Calculated properties

Crystal, Symmetry, Method, Result, lab value
RbBeP, Cmce, r2SCAN+rVV10, density 2.95 g/cm³; energy above competing phases 53 meV/atom; cohesive energy 3.29 eV/atom, -
Nb4Ir4Be3Ga4, No. 215, r2SCAN, density 10.78 g/cm³; cohesive energy 5.51 eV/atom; states at Fermi level 0.55 per eV per atom, -
Mo2Co3Si Laves phase, -, r2SCAN, density 9.23 g/cm³; cohesive energy 5.20 eV/atom; states at Fermi level 1.00 per eV per atom, -
Ra4CrO5, Cmcm, r2SCAN+U+rVV10, density 8.18 g/cm³; energy above competing phases 28 meV/atom, -
Co3PdF12, No. 2, r2SCAN+U, density 4.41 g/cm³; energy above competing phases 5 meV/atom, -
IrCu3H6, No. 163, r2SCAN, density 6.58 g/cm³; energy above competing phases 46 meV/atom; cohesive energy 3.24 eV/atom, -
ZnTiN2, No. 122, r2SCAN, density 4.91 g/cm³; energy above competing phases 11 meV/atom; cohesive energy 4.99 eV/atom, -
Co3Ni7Si2, No. 164, r2SCAN, density 8.47 g/cm³; energy above competing phases 87 meV/atom; cohesive energy 4.89 eV/atom; states at Fermi level 0.73 per eV per atom, -
RbMn2PTe, No. 107, PBEsol, density 4.95 g/cm³, -
Tl5YS4, No. 160, r2SCAN+rVV10, density 7.28 g/cm³; cohesive energy 3.74 eV/atom; states at Fermi level 0.113 per eV per atom, -
ScAlO3 perovskite, No. 62, PBE, density 4.18 g/cm³; energy above competing phases 29 meV/atom; cohesive energy 6.62 eV/atom, density 4.28 g/cm³ (perovskite)
AgPdMoCl6, P21212, r2SCAN+U+rVV10, density 4.26 g/cm³, -
MnO, No. 38, r2SCAN+U, density 4.54 g/cm³; energy above competing phases 55 meV/atom, MnO (Fm-3m): density 5.46 g/cm³ (298 K)
Mg2Ti2C, P-3m1, r2SCAN, density 3.11 g/cm³; energy above competing phases -4 meV/atom; cohesive energy 4.53 eV/atom; states at Fermi level 0.46 per eV per atom, -
LaY2Ge6, No. 74, r2SCAN, density 6.26 g/cm³; energy above competing phases 51 meV/atom; cohesive energy 4.60 eV/atom; states at Fermi level 0.39 per eV per atom, -
La2MnPtO6, No. 14, r2SCAN+U, density 8.00 g/cm³, -